Computed values

an Ag monomer on Rh(110) was studied in DFT (PBEsol) (remark: the same calculation in r2SCAN+rVV10 missed its lab check on barriers), where its hopping diffusion barrier in the easiest direction equals 0.481 eV, its hopping diffusion barrier in the second easiest direction equals 1.065 eV and its barrier for exchange with a surface atom equals 1.129 eV.
Within r2SCAN+rVV10, the etch step Cl2(g) → Cl (on a further Si) + Cl (on the site's neighbour Si), with the surface's Si-Si parted, and Si-H formed (the first reaction of Cl2 near the Si-Si back bond of (*GeH)(*Si)2SiH) on (2×1)-reconstructed Si0.5Ge0.5(100) surface with each dimer atom terminated by one hydrogen atom (near the site: one Si that starts bonded to Si at 2.35, Ge at 2.38, Ge at 2.40 and Ge at 2.41 Å, 1.22 nm² cell) (remark: one random arrangement of the alloy) is found to have a Cl-Cl distance at the transition state (a bond that the reaction breaks) of 2.60 Å.
An O atom (bonded to 2 In and 1 Ga; 3.34 Å from the defect) at interstitial H (charge +1; as a hydroxyl; nearest metals Ga at 2.3 Å, In at 2.4 Å, Ga at 2.6 Å, In at 3.0 Å and In at 3.4 Å) in amorphous In-Ga oxide (In:Ga = 2:1) was studied in LAK on r2SCAN geometries (remark: such values missed their lab check; a learned potential made the glass), where its quadrupole coupling C_Q of ¹⁷O equals 4.32 MHz.
Na-doped Σ5 (210)[001] symmetric tilt grain boundary of bcc Mo (replacing the least crowded molybdenum atom, one solute atom for every 0.89 nm²) was studied in DFT (r2SCAN) (remark: this method missed its lab check), where its segregation energy from a substitutional site in bulk Mo (negative if bound) equals -1.09 eV.
Within LAK on r2SCAN geometries, a Zn atom (bonded to 3 O at 1.91 to 1.93 Å) in amorphous phase of In-Ga-Zn-O with 1:4:1 cation stoichiometry (melt-quench model no. 4, without defects) (remark: such values missed their lab check; a learned potential made the glass) is found to have a quadrupole coupling C_Q of ⁶⁷Zn of 48.5 MHz.
Within LC-ωPBE-D3(BJ)/SMD//B3LYP-D4, the wet-etch step in which aqueous OH⁻ breaks the Sc-N bond of the ScN cluster model ScF2(H2O)-NHSc(OH)2(H2O) (3 extra explicit H2O, [etchant] = 1 M, hydrolysis pathway) (remark: this method missed its lab check; the change with temperature is unreliable; the metal has fewer neighbors than in many solids, so may react far more easily than its film; the metal may hold too few waters; ωB97M-V's barriers on metals are below measured ones; forms with a further bridge, which can be much lower, were left out) is found to have a log10 of the Eyring rate per bond in s⁻¹ (80 °C, 1 mol/L of etchant) of 6.0.
Within ωB97X-D3(BJ), the gas-phase protolysis WH2Cp2 + HN(CH3)2 → WH(N(CH3)2)Cp2 + H2 is found to have an activation entropy at 298 K and 1 bar (from separated reactants, singlet path) of -178.2 J/(mol K) and a zero-point contribution to the activation enthalpy (from separated reactants, singlet path) of -5.0 kJ/mol.
A recoil event initiated on the fluorine sublattice of AlF3 (aluminium trifluoride) (α-AlF3, CN = 2 (Al), 176 atoms, 0 K, knock-on ~3° off an anti-bond direction (away from the bonded neighbour), 29° from the closest bond, θ_c = 57°, miss distance 0.8 Å to the F atom 5.0 Å in front, one MD run with 39.1 eV PKA energy) was studied in r2SCAN molecular dynamics, where its potential energy over the perfect crystal's (at 30.71 fs) equals 18.88 eV, its potential energy over the perfect crystal's (at 46.53 fs) equals 24.74 eV, its potential energy over the perfect crystal's (at 67.36 fs) equals 27.32 eV, its potential energy over the perfect crystal's (at 102.41 fs) equals 22.60 eV, its potential energy over the perfect crystal's (at 153.81 fs) equals 20.29 eV and its potential energy over the perfect crystal's (at 227.25 fs) equals 18.40 eV.